Simulation summary

VMnCsCl6(11-20) surface [P312, No. 149], film 6.3 angstroms in thickness by WC (remark: doubtful: it includes the strain energy of another functional's geometry) → surface energy σ 0.16 J m-2
CdYCsBr6(11-20) surface [P312, No. 149], film 10.7 angstroms in thickness by HSE → surface energy σ 0.15 J m-2
Sc5As4Se(110) surface [I4/m, No. 87], film 18.1 angstroms in thickness by DFT-LDA (remark: doubtful: it includes the strain energy of another functional's geometry) → surface energy σ 1.37 J m-2
NiScC2(100) surface [P4/nmm, No. 129], film 10.0 angstroms in thickness by r²SCAN+rVV10 → surface energy σ 2.48 J m-2